First-principles data

Q: What does PET-OMat-S (machine-learned potential) give for CdZnMo<sub>2</sub>O<sub>8</sub> (cadmium zinc molybdenum oxide) (No. 3) (-0.8% biaxial strain in the (100) plane)?
A: The V/N is 12 Å3/atom.